Simulation summary

- ZnPtTeO6 (space group P-31c): r2SCAN+rVV10 ρ 8.01 g/cm^3, energy relative to the most stable decomposition products 12 meV atom⁻¹, E_coh 4.15 eV atom⁻¹
- La15Ni8O32 (space group Cm): DFT-r2SCAN elastic shear modulus 71 GPa, Young's modulus 183 GPa
- Na2O2 (space group P-62m): DFT-r2SCAN bulk modulus 57 GPa
- Na3LaO3 (space group P-31m): DFT-r2SCAN total magnetic moment per atom 0.00 μ_B/atom
- Ba3Ga(BO3)3 (space group R-3): derived from the RPA on the volume (on r2SCAN's orbitals) ρ_RPA 5.23 g/cm^3
- BaSrInSbO6 (space group F-43m): DFT-r2SCAN volume per atom 13.9 A^3/atom
- Ba2NiZn (space group R3m): r2SCAN+rVV10 enthalpy of formation -0.09 eV atom⁻¹
- Bi4InTe7 (space group P-3m1): r2SCAN+rVV10 total magnetic moment per atom 0.00 μ_B/atom
- LaNi2Al5 (space group Immm): DFT-r2SCAN volume per atom 17.0 A^3/atom
- CdGa4As4S (space group R3m): DFT-r2SCAN total magnetic moment per atom 0.00 μ_B/atom
- (110) ZnBe3Se4 surface (space group P-43m): DFT-r2SCAN specific surface energy 0.50 J/m2
- Ru3Pt (space group P-6m2): DFT-r2SCAN total magnetic moment per atom 0.00 μ_B/atom
- Hf2Ti2C3 (space group C2/m): DFT-r2SCAN total magnetic moment per atom 0.00 μ_B/atom
- Pd6Au5Ge (space group Immm): DFT-r2SCAN ρ 14.63 g/cm^3, energy relative to the most stable decomposition products -1 meV atom⁻¹, E_coh 4.02 eV atom⁻¹, DOS at E_F 0.25 per eV per atom
- Ti2NiSi2 (space group C2/m): DFT-r2SCAN enthalpy of formation -0.81 eV atom⁻¹
- Ta3O7F (space group Cmmm): TASK theoretical offset of the lowest direct gap above the band gap from the TASK meta-GGA 0.00 eV